Calculated properties

We ran r2SCAN meta-GGA on O in an interstitial site at the interface between NiGe(212) and the Ge(001) substrate (areal density 1.55 × 10¹⁴ cm⁻²) (remark: another sort of site lies lower; the contact is strongly strained; an idealized interface; this method failed its lab check) and found that its segregation energy (from the interior of Ge) is -0.76 eV, its segregation energy (from the interior of NiGe) is -1.92 eV and its partition energy (inside NiGe less inside Ge) is 1.16 eV.
When the WN/3C-SiC(001) interface is calculated with r2SCAN meta-GGA, the interface energy is 0.08 J/m².
We ran r2SCAN+rVV10 on Pm-3m KHgF3(110) on P21/c La2SiO5(010) and found that its work of separation is 1.14 J/m², its shortest distance across is 2.05 Å and its interface dipole is 0.41 eV.
When BaPdS$_2$(010) grown on Lu$_2$O$_3$(110) is calculated with r2SCAN+rVV10 with HSE06 band edges, the valence offset (film less substrate) is 1.83 eV and the conduction offset (film less substrate) is -2.68 eV.
When cubic LaAlO$_3$(110) grown on Si$_3$Ge(112) [diamond structure (110)] is calculated with r2SCAN+rVV10 with HSE06 band edges, the valence offset (film less substrate) is -4.61 eV and the conduction offset (film less substrate) is -0.56 eV.
We ran r2SCAN+rVV10 with HSE06 band edges on MgO$_2$H$_2$(0001) grown on SiC(111)B (F-43m) and found that its valence offset (film less substrate) is -4.09 eV and its conduction offset (film less substrate) is 0.23 eV.
When Na$_2$Te(111) grown on CaSnF$_6$(01-12) is calculated with r2SCAN+rVV10 with HSE06 band edges, the valence offset (film less substrate) is 6.59 eV and the conduction offset (film less substrate) is 1.33 eV.
We ran r2SCAN+rVV10 on Os(0001) on InTaO$_4$(010) (remark: this method failed a lab check: a work of adhesion's change between two substrates) and found that its work of separation is 1.84 J/m², its work of adhesion (at most twice the metal's surface energy) is 1.84 J/m² and its contact angle is 120 degrees.
When GdVO$_4$(110) grown on Ba$_3$P$_{14}$(010) is calculated with r2SCAN+rVV10 with HSE06 band edges (remark: 4f levels left out), the valence offset (film less substrate) is -3.21 eV and the conduction offset (film less substrate) is -1.19 eV.
We ran r2SCAN with HSE06 band edges on the ScRu/BeTe(001) interface (remark: this method failed its lab check) and found that its electron barrier is 1.76 eV and its hole barrier is 0.65 eV.
When Ti(10-10) deposited on YTaO$_4$(010) is calculated with r2SCAN+rVV10, the shortest distance across is 2.00 Å and the interface dipole is -0.39 eV.
We ran r2SCAN+rVV10 with HSE06 band edges on Si(100) grown on PbSe(100) and found that its valence offset (film less substrate) is -0.29 eV.